## alpha-Mg3Bi2
r2SCAN results
calculated band gap: 0.24 eV
observed: Mg3Bi2 (amorphous): optical gap 0.26 eV (film, 85 K, as deposited, unannealed, optical absorption)

## tetragonal CsAuCl3 perovskite (I4/mmm), +0.8% [001] uniaxial strain
HSE06@PBE results
calculated band gap: 1.11 eV

## CSi7 (R3)
LDA results
calculated band gap: 0.00 eV

## PbRuO4 (P-421m), (100) plane strained biaxially by -3%, remaining dimensions unchanged
PBE results
calculated band gap: 0.00 eV